* amorphous In-Ga oxide (In:Ga = 2:1), In atom (bonded to 6 O at 2.06 to 2.64 Å), defect-free, quenched sample 7: HSE06 on r2SCAN geometries (remark: such values missed their lab check, which had only other elements; a learned potential made the glass) C_Q(¹¹⁵In) 250 MHz
* first intermediate in the aqueous cleavage of the Si-N bond of Si(NH2)F2-NHSiH3 (a cluster model of silicon nitride) by HO2⁻ (keeping its O-O bond), 3 further explicit waters, etchant at 1 mol/L, associative path; at this point: adduct: B3LYP-D4/C-PCM internuclear distance of the scissile Si–N bond to the leaving group 1.736 angstrom, new Si–O bond length 1.730 angstrom, bond angle between the newly attached and departing groups 118 degrees
* Si vacancy near the interface of a HfO2/SiO2 stack on Si(001), 4.4 Å inside the Si from Si/SiO2 interface 1 (top (001) face of Si), site with 4 bonds to Si: DFT-r2SCAN (remark: one site in one model; a nearby site is lower; a lower state of another sort isn't counted; a broken-symmetry spin state; the same calculation in HSE06 missed its lab check) (0/-1) charge transition level above the Si VBM 0.25 eV
* cubic Y2O3 (Ia-3), Si on Y's site next to a vacancy of Y, charge -1, spin 1/2, on the Y site with 6 O at a mean 2.28 Å and the Y site with 6 O at a mean 2.28 Å, about C1 symmetry, nucleus: Si with 4 O at 1.65 to 1.69 Å, part of the defect, 3.04 Å from the atom with the most spin: r2SCAN on HSE06 geometries (remark: this charge is never the stable one; the isotropic part lacks core polarization) isotropic ²⁹Si hyperfine parameter A_iso 3.25 MHz, silicon-29 dipolar hyperfine coupling constant (A∥ − A_iso)/2 -0.46 MHz
* hydroxylated m-HfO2(-111) (2.3 terminal OH, 2.3 bridging OH and 2.3 H2O nm⁻²), reaction O-H* + HfCl4 → O-HfCl3* + HCl (first ligand exchange), A_cell = 1.31 nm²: RPBE//r2SCAN+rVV10 (remark: r2SCAN+rVV10 missed its lab check on barriers; a higher saddle may lie on the way; other bonds change too; the products lie above the transition state; the saddle covers only part of the step; the saddle may be that of another motion) activation energy, taken as the largest minimum-to-saddle rise 0.54 eV, barrier height measured from the separated reactants 0.06 eV
* a-In–Ga–Zn–O with cation ratio In:Ga:Zn = 5:1:3, In atom (bonded to 6 O; 3.71 Å from the defect) at an O vacancy with one H 2.4 Å away (charge -1; as H on metal; the missing O was bonded to 2 In, 1 Ga and 1 Zn; the metals nearest to the vacant site are In at 1.5 Å, In at 1.8 Å, Zn at 2.6 Å, Ga at 2.9 Å and Zn at 3.7 Å): HSE06 on r2SCAN geometries (remark: such values missed their lab check, which had only other elements; a learned potential made the glass; it may ionize in a larger cell; metals trap two of the electrons, and in HSE06 such forms are almost never as stable as charge +1) C_Q(¹¹⁵In) 134 MHz
* gaseous MoCl(CO)5, name: pentacarbonylchloromolybdenum: G0W0@ωB97X-D3(BJ)//ωB97X-D3(BJ) (remark: not checked against measurements) EB of occupied level 7 (numbered from the HOMO, degenerate levels grouped) 11.0 eV, EB of occupied level 8 (numbered from the HOMO, degenerate levels grouped) 11.3 eV, EB of occupied level 9 (numbered from the HOMO, degenerate levels grouped) 14.4 eV, EB of occupied level 10 (numbered from the HOMO, degenerate levels grouped) 14.7 eV, EB of occupied level 11 (numbered from the HOMO, degenerate levels grouped) 15.5 eV, EB of occupied level 12 (numbered from the HOMO, degenerate levels grouped) 16.2 eV
* a free-standing (001) film of 6 cation layers cut from monoclinic (P21/c) Hf0.5Zr0.5O2, Hf and Zr in alternate planes, 2×1 cell, bare, doped with 2 Lu for Hf and 1 O vacancy per 53 Å² cell, dopants in the second cation layer at the face with the lower vacuum level before doping: r2SCAN+rVV10 (remark: this method missed its lab check) E_seg of Lu from mid-film, negative = favorable -0.057 eV per Lu
* bilayer of GaSe-type In2SSe (S-In-In-Se from the bottom) in AbbA BaaB stacking, stacking written from the bottom layer up, anion sites capitalized: r2SCAN+rVV10 (remark: not checked against measurements) theoretical energy gap 1.67 eV
* cubic RuTi (No. 221), Sc-on-Ti substitution (ScTi): optB86b-vdW on r2SCAN geometries (remark: not checked against measurements) solution energy of Sc relative to bulk Sc and bulk Ti 0.19 eV
* a-In–Ga–Zn–O with cation ratio In:Ga:Zn = 1:4:1, Zn atom (bonded to 4 O; 3.14 Å from the defect) at an O vacancy (charge 0; the missing O was bonded to 3 Ga; nearest metals Ga at 1.2 Å, Ga at 1.7 Å, Ga at 3.0 Å, Zn at 3.1 Å and Ga at 3.5 Å): LAK on r2SCAN geometries (remark: such values missed their lab check; a learned potential made the glass) ⁶⁷Zn NMR quadrupolar coupling parameter C_Q -33.4 MHz
* antiferrodistortive SrTiO3, Al-on-Ti substitution paired with interstitial H (Al_Ti–H_i), charge +1, spin 1/2, about C1 symmetry, nucleus: O with 2 Ti at 1.94 to 1.99 Å and 3 Sr at 2.63 to 2.85 Å, 5.25 Å from the atom with the most spin: DFT-HSE06 (remark: some of the distortion may be the host's own) isotropic ¹⁷O HFCC -3.99 MHz, anisotropic ¹⁷O hyperfine coupling constant b (A∥ = a + 2b) -3.79 MHz, ¹⁷O quadrupole coupling constant -1.31 MHz, η 0.69, net unpaired spin inside the atomic Voronoi polyhedron 0.021 electrons, net s-electron spin within the atom's projector augmented-wave sphere 0.001 electrons
* monolayer MoS2 with 5.7 O per nm² added, recoil ejection of SO3 from the surface, kick along the outward normal to the group SO3 as a whole with ligands that it shared with its neighbours, which has 1 S-Mo, 1 S-O and 1 O-Mo bonds to the surface and whose S lies 1.18 Å below the highest atom, 1.40 nm² cell at 0 K, one trajectory after a recoil of 3.903 eV: r2SCAN molecular dynamics (remark: may be off, as the trajectory didn't conserve energy well) peak force opposing SO3 ejection 4.07 eV/Å, distance risen by the SO3 when the restoring force peaks 0.400 angstrom, polar angle of the SO3 flight direction upon escape from the surface 42 degrees, tangential translational energy of the SO3 fragment as it breaks free of the surface 0.45 eV, KE_rot + KE_vib of SO3 as it clears the surface 0.15 eV, Ek(slab) when the SO3 gets clear of the surface 0.59 eV
* amorphous In-Zn oxide (In:Zn = 1:2), Zn atom (bonded to 4 O at 1.93 to 2.03 Å), defect-free, quenched sample 7: HSE06 on r2SCAN geometries (remark: such values missed their lab check; a learned potential made the glass; the sign means little, as η is near 1) ⁶⁷Zn NMR quadrupolar coupling parameter C_Q 17.0 MHz
* a-In–Ga–Zn–O with cation ratio In:Ga:Zn = 10:1:1, metal with a share of the trapped electrons at interstitial H (charge -1; with two electrons trapped on metals): HSE06 ΔSCF on r2SCAN geometries (remark: not checked against measurements; a learned potential made the glass; without the cell's charged background, about 0.2 eV higher per unit of positive charge; most sites may ionize in a larger cell; some sites aren't minima in HSE06; most sites include a lasting rearrangement of the glass; most sites are probably less stable than at charge +1) In 3d XPS binding-energy shift from the element's average in the defect-free film (mean over 43 In-occupied sites) -0.38 eV, In 3d CLS (min. of 43 In sites, site BE minus average In BE in the defect-free film) -1.05 eV, ΔBE(In 3d) relative to the In mean in the defect-free film (max of 43 In sites) -0.03 eV, average In 3d binding energy shift of the 9 In atoms coordinated by 3 O, with respect to the In average in the defect-free film -0.47 eV, average In 3d binding energy shift of the 27 In atoms coordinated by 4 O, with respect to the In average in the defect-free film -0.33 eV, average In 3d binding energy shift of the 7 In atoms coordinated by 5 O, with respect to the In average in the defect-free film -0.47 eV
* Pt on Si's site with added H near the interface of SiO2 on Si0.75Ge0.25(001) strained to Si, at a depth of 3.4 Å in the Si0.75Ge0.25 from interface 1: DFT-HSE06 (remark: one site in one model; not checked against measurements) E_pass (vs. H2 molecules, EF at Si0.75Ge0.25 midgap, exothermic if negative) -0.25 eV
* Al(CH3)2Cl on Al-terminated Al3Ti(110) with 6.4 I atoms per nm² preadsorbed, slab cell with a surface area of 1.4 nm²: r2SCAN+rVV10//rev-vdW-DF2 (remark: the same calculation in rev-vdW-DF2 missed its lab check on clean surfaces; the surface itself rearranges; the layer rearranges into a lower form than its reference; an adsorbed state may be short-lived) adsorption energy E_ads (negative = bound) -0.58 eV
* bare Ir(111), O atom (bonded to C and Ir; one of 3 alike) of intact adsorbed Ir(acac)3, coverage 0.63 per nm²: RPBE ΔSCF on r2SCAN+rVV10 geometries (remark: not checked against measurements; a charge-transfer final state, so the main line may lie higher) core-level O 1s binding-energy shift (relative to O bonded to C and Ir in gaseous Ir(acac)3, after adding the adsorbate-free surface's work function) 0.36 eV
* thermal ALD of WSi2 on the Si-terminated (112) face of WSi2 in its tetragonal structure (W(C6H6)2 pulse then SiH3N(CH3)2 pulse), doses: 10 Pa for 2 s then 100 Pa for 10 s, with 5 s purges: a mean-field microkinetic model on RPBE//rev-vdW-DF2 (worse than guessing on published processes) (remark: this model missed its lab check; the model has no sink for the precursor's carbon, so any that stays limits growth; saturation is unsure, as dense layers rebuild the surface; no growth of WSi2; that may be false, as this functional puts deposition too far uphill) net areal density of Si atoms added per cycle at 300 °C 0.00 atoms/nm²
* wurtzite GaN (P63mc), B on Ga's site next to Mn on Ga's site, charge -1, spin 5/2, about C1 symmetry, nucleus: Ga with 4 N at 1.91 to 1.96 Å, 3.2 Å from the atom with the most spin: DFT-HSE06 (remark: the isotropic part lacks core polarization) gallium-69 contact hyperfine constant 7.96 MHz, b(⁶⁹Ga) (axial hf term, A∥ = a + 2b) 0.60 MHz
* polar Pca2_1 Hf0.5Zr0.5O2(001) slab between the Ti faces of two TiN(111) electrodes shorted together, 8 cation planes thick, ordered alloy, rock-salt TiN strained to fit the film, single domain, polarization counted from cubic fluorite, with Sn in place of all the outermost cations at its top interface, polarized away from the top interface: RPBE on r2SCAN+rVV10 geometries (remark: not checked against measurements; an interface reacted; the film became distorted at an interface) Ez in the film (+z along the out-of-plane polarization) -10.5 MV/cm
* Aurivillius-phase SrBi2Ta2O9 (Cmc21), interstitial Ag: DFT-r2SCAN Q_Bader(Ag), q = +3 1.05 e, Q_Bader(Ag), q = +2 0.81 e, Q_Bader(Ag), q = +1 0.54 e
* 2H-MoTe2 (No. 194), Zn-on-Mo substitution (ZnMo), at the chemical-potential limit giving the lowest formation energy, Δμ(Zn) = -1.07 eV, Δμ(Mo) = -0.92 eV (elemental references): r2SCAN+rVV10 with HSE06 band edges (remark: not converged with the cell's size; not checked against measurements) energy of formation for net charge 0 with the electron chemical potential at the VBM 3.17 eV, formation energy with the Fermi level at midgap 3.17 eV
* the aqueous cleavage of the Si-O bond of SiF3-OSiH3 (a cluster model of SiO2) by OH⁻, 4 further explicit waters, etchant at 1 mol/L, associative path: DLPNO-CCSD(T)/CBS//B3LYP-D4 plus ωB97M-V/SMD solvation (remark: this method missed its lab check) free energy of TS5 (Si-O bond breaking) at 25 °C with respect to the separated reactants -17.9 kJ/mol, ΔG of the product complex vs. separated reactants (25 °C) -63.6 kJ/mol